Calculated properties

According to r2SCAN meta-GGA, La2S3 [C2/m] has a mean bond length between the La site and its 6 nearest neighbours of 2.914 Å. According to HSE06 hybrid DFT, LaScInN3 [P2/m] has a mean bond length between the La site and its 6 nearest neighbours of 2.476 Å. At the DFT (PBEsol) level, LaAsS2 [Cm] shows a mean bond length between the La site and its 6 nearest neighbours of 2.856 Å. At the DFT (PBEsol) level, La2Se3 [P21/m] shows a mean bond length between the La site and its 6 nearest neighbours of 3.008 Å. At the r2SCAN meta-GGA level, La4CSeS2 [P2/m] shows a mean bond length between the La site and its 6 nearest neighbours of 2.946 Å. According to r2SCAN meta-GGA, LaNbO4 [P21/c] has a mean bond length between the La site and its 6 nearest neighbours of 2.440 Å.